Simulation summary

We ran PET-MAD-S 1.6+D3(BJ) (machine-learned potential) on ordered CaTe0.25Se0.75 in R-3m, #166 and found that its ΔHf is -2.25 eV atom⁻¹.

We ran MS1 on KCd2InTe2Se2 in Fmm2 and found that its ΔHf is -0.62 eV atom⁻¹.

When TiIrP in P-62m, #189 is calculated with PET-MAD-S 1.6 (machine-learned potential) (remark: without LO-TO splitting), the highest phonon wavenumber at q = 0 (without LO–TO splitting) is 420 cm⁻¹.

We ran HSE on HfMnAu4 in C2/m (+1.5% shear strain between [010] and [100]) and found that its density of electronic states g(E) within roughly 0.2 eV on either side of the Fermi level is 0.272 states/eV per atom, its near-EF spin polarization is 15.17 %, its maximum local spin moment is 4.542 μB, its strain energy Es is 0.961 meV/atom and its shear stress σs is 1.138 GPa.